Calculated properties

* thermal ALD of Ti5Si3 on Si/Ti-terminated Ti5Si3(0001) from TiCpCl3, then SiCl4, then H2, doses: 10 Pa for 2 s then 100 Pa for 10 s then 100 Pa for 10 s, with 5 s purges: a mean-field microkinetic model on rev-vdW-DF2 (worse than guessing on published processes) (remark: this model missed its lab check; the model has no sink for the precursor's carbon, so any that stays limits growth; some by-products' volatility is assumed; etching, with solid TiC favoured; that may be false, as this functional puts deposition too far uphill) net Si growth per cycle at 300 °C -0.23 atoms/nm², net Ti growth per cycle at 300 °C -0.38 atoms/nm², net Si growth per cycle at 400 °C -1.7 atoms/nm², net Ti growth per cycle at 400 °C -2.8 atoms/nm²